{"compound": "amorphous InGaZnO4 with a low mass density of 4.75 g cm⁻³", "system": "Zn atom (with a share of the trapped electrons; neighbours O at 1.91, 2.00 and 2.12 Å; nearest metal In at 2.63 Å; 4.03 Å from the defect) at interstitial H (charge -1; as a hydroxyl; nearest metals Zn at 2.4 Å, In at 2.7 Å, Ga at 3.0 Å, Zn at 3.4 Å and Zn at 4.0 Å)", "method": "HSE06 on r2SCAN geometries", "remark": "such values missed their lab check; a learned potential made the glass; metals trap two of the electrons, and in HSE06 such forms are almost never as stable as charge +1; includes a lasting rearrangement of the glass", "quadrupole coupling C_Q of ⁶⁷Zn [MHz]": -19.7, "field-gradient asymmetry η": 0.79}